Computed values

* θ-Ni$_2$Si (No. 194): r²SCAN (remark: has imaginary modes; without LO-TO splitting) highest zone-center phonon 409 cm-1
* tetragonal CaPdF$_4$ (No. 140), at 300 kelvin: r²SCAN lattice thermal conductivity 6.1 W/(m K), isotopically pure lattice thermal conductivity 6.1 W/(m K), lattice thermal conductivity in 100 nm grains 4.4 W/(m K), lattice thermal diffusivity 2.3 mm²/s, isochoric heat capacity 2.65 MJ/(m³ K), heat capacity weighted anharmonic linewidth percent of frequency 2.5